r²SCAN+rVV10 with HSE06 band edges predicts that BaSiO₃(001) on a TiO₂(101) (P4₂/mnm) substrate has a VBO (BaSiO₃ − TiO₂) of -1.62 eV and a CBO (BaSiO₃ − TiO₂) of 1.47 eV.

r²SCAN+rVV10 with HSE06 band edges gives Ba₃W₂O₉(011̄2) on a cubic HfO₂(110) substrate a VBO (Ba₃W₂O₉ − HfO₂) of -1.10 eV and a CBO (Ba₃W₂O₉ − HfO₂) of -1.61 eV.

r²SCAN+rVV10 with HSE06 band edges predicts that Ba₂ZrO₄(001) on a SrTe(100) substrate has a VBO (Ba₂ZrO₄ − SrTe) of -1.61 eV and a CBO (Ba₂ZrO₄ − SrTe) of 0.799 eV.

r²SCAN+rVV10 with HSE06 band edges gives CaTiO₃(010) on a cubic ZnS(100) substrate, lattice match 2 a VBO (CaTiO₃ − ZnS) of -1.33 eV and a CBO (CaTiO₃ − ZnS) of -0.810 eV.

r²SCAN+rVV10 with HSE06 band edges predicts that Ba₂In₂O₅(100) on a tetragonal GeO₂(110) substrate has a VBO (Ba₂In₂O₅ − GeO₂) of 3.09 eV and a CBO (Ba₂In₂O₅ − GeO₂) of 1.52 eV.

r²SCAN+rVV10 with HSE06 band edges gives AlGaN₂(100) [wurtzite (11-20)] on a trigonal SiO₂(101̄0) substrate a VBO (AlGaN₂ − SiO₂) of 2.78 eV and a CBO (AlGaN₂ − SiO₂) of -0.695 eV.

r²SCAN+rVV10 with HSE06 band edges gives Bi₂Sn₂O₇(110) on a BP(110) substrate a VBO (Bi₂Sn₂O₇ − BP) of -1.90 eV and a CBO (Bi₂Sn₂O₇ − BP) of -0.338 eV.

r²SCAN+rVV10 with HSE06 band edges predicts that cubic CuI(110) on a rhombohedral LaAlO₃(112̄0) substrate has a VBO (CuI − LaAlO₃) of 2.70 eV and a CBO (CuI − LaAlO₃) of 0.00824 eV.

r²SCAN+rVV10 with HSE06 band edges predicts that C2/c LiTa3O8(110) on Fm-3m NaBr(110) has a VBO (LiTa₃O₈ − NaBr) of -1.27 eV and a CBO (LiTa₃O₈ − NaBr) of -1.70 eV.

r²SCAN+rVV10 with HSE06 band edges predicts that LaAsTe(001) on a Ba₃As₂O₈(011̄2) substrate has a VBO (LaAsTe − Ba₃As₂O₈) of 4.20 eV and a CBO (LaAsTe − Ba₃As₂O₈) of -1.62 eV.

r²SCAN+rVV10 with HSE06 band edges predicts that MgS(100) on an YCrO₃(001) substrate has a VBO (MgS − YCrO₃) of 0.269 eV and a CBO (MgS − YCrO₃) of -0.330 eV.

r²SCAN+rVV10 with HSE06 band edges predicts that ThOSe(001) on a BaSnO₃(100) substrate, lattice match 3 has a VBO (ThOSe − BaSnO₃) of 1.73 eV and a CBO (ThOSe − BaSnO₃) of 0.453 eV.